First-principles data

| formula | symmetry | system | theory | remark | result |
|---|---|---|---|---|---|
| product complex of the gas-phase protolysis Ti(N(CH3)2)4 + CH3OH → Ti(N(CH3)2)3(CH3O) + HN(CH3)2 | - | spin-zero state | ωB97X-D3(BJ) | - | S − S(separated reactants) at 298 K and 1 bar -174.4 J/(mol K); sum of Hirshfeld charges on the atoms of the first reactant 0.10 e |
| interstitially incorporated Na in amorphous Al2O3 | - | total charge +1, sample mean over the set of cells | r2SCAN | a learned potential made the glass | Na Bader charge, transition-state configuration of migration 0.85 e; net spin moment at the migration saddle point 0 μ_B; closest-atom distance from Na in the transition-state configuration for migration 1.99 Å; saddle-point strain energy of the amorphous network during migration 2.37 eV |
| clean (111) facet of Cu | - | HfI4 adsorbed on a full inhibitor layer of acetylacetone (enol) (bound by Hacac → C5H7O2* + ½ H2; 2.7 per nm²), supercell area of 1.48 nm² | rev-vdW-DF2//r2SCAN+rVV10 | not checked against measurements; it binds more strongly between the inhibitors | adsorption energy for molecular (undissociated) adsorption, negative if favourable -0.43 eV |
| Mo | Im-3m | substitutional-interstitial Ti-O pair (Ti on the Mo site), cell with 108 lattice sites, defect–defect distance 1.94 Å, 2 bridging host atoms, O 3-fold coordinated to Mo | RPBE on rescaled r2SCAN geometries | not checked against measurements | binding energy (positive for attraction) 0.611 eV |
| Ta(CH3O)3 adsorbed on the N-terminated (10-11) surface of ε-TaN | - | - | rev-vdW-DF2 | - | Bader net charge Q_ads -0.11 e; adsorbate-induced work function change, one adsorbate per 1.12 nm² -1.10 eV; top harmonic vibrational frequency of the adsorbed species 3016 1/cm |
| bare Ru(0001) against SiOCH (modelled by methylated amorphous SiO2 with 2.8 Si-CH3 and 1.4 OH per nm²) | - | initial uptake of tricarbonyl(trimethylenemethane)ruthenium after the inhibitor 3-hexyne (100 Pa; a layer with a one-molecule gap in each cell wherever it stays), P_prec = 10 Pa | transition-state theory on optB88-vdW//r2SCAN+rVV10 (no better than guessing on published processes) | r2SCAN+rVV10 missed its lab check on sticking probabilities; first steps on ideal surfaces, not a film's selectivity; one patch of a glass that a learned potential made; the slab may have a lower form; this approach missed its lab check on selectivity; uptake on Ru(0001) is rough; uptake on SiOCH may be too low | log10(R_Ru(0001)/R_SiOCH) for uptake at 150 °C -6.9 |
| the reaction cyclo[C(CH2CH3)(SiCl)CHCHCHCH]* → cyclo[C(CH2CH3)(Si)CHCHCHCH]* + Cl* on Ni-terminated δ-Ni2Si(100) (axes b < a < c) | - | - | RPBE//rev-vdW-DF2 | not checked against measurements | ΔE_r (each adsorbed species calculated separately) -0.46 eV |
| the gas-phase abstraction SiBr4 + SiH3 → SiBr3 + SiH3Br | - | - | ωB97X-D3(BJ) | - | S(products) − S(reactants) at 298 K and 1 bar 24.2 J/(mol K); ΔZPE_rxn 8.1 kJ/mol |
| monoclinic ZrO2 | P21/c | directionally averaged | PBEsol (partly with r2SCAN force constants) + Boltzmann transport (3- and 4-phonon and isotope scattering) | not checked against measurements; the host's anharmonic force constants fit less well than usual | phonon thermal conductivity k_ph at 300 K for a Casimir length of 20 nm 5.17 W/mK; phonon thermal conductivity k_ph at 300 K for a Casimir length of 100 nm 7.63 W/mK; phonon thermal conductivity k_ph at 300 K for a Casimir length of 1000 nm 9.95 W/mK |
| Ag3Pt | Pm-3m | after r2SCAN structural relaxation | LAK + Boltzmann transport with a constant mean free path | not checked against measurements | three-axis average of the transverse orbital MR at a field-mean free path product of 100 T nm 1.4 %; three-axis average of the transverse orbital MR at a field-mean free path product of 1000 T nm 23 %; longitudinal Lorentz-force magnetoresistance Δρ/ρ_0 (three-axis mean, B × mean free path = 100 T nm) 0.19 %; longitudinal Lorentz-force magnetoresistance Δρ/ρ_0 (three-axis mean, B × mean free path = 1000 T nm) 2.9 % |
| clean GaAs(110) surface | - | surface As atom (bonded to H and 3 Ga; 0.4 Å below the adsorbate-free surface's top heavy atom) beside reacted HCl (split into Cl (on Ga) and H (on As)), adsorption density 0.74 nm⁻² | r2SCAN on r2SCAN+rVV10 geometries | other products may be lower | ground-state q_Bader(As) -0.32 e; final-state partial charge on As from Bader analysis, including the charge of the core hole -0.41 e |
| O vacancy near the amorphous Al2O3/amorphous SiO2 interface | - | at a depth of 5.9 Å in amorphous SiO2 from interface 2, 2-fold coordinated by Si, E_F = E_VBM of a-Al2O3, relative to molecular O2 | r2SCAN | one site in one model; not checked against measurements | E^f (q = 0) 5.31 eV |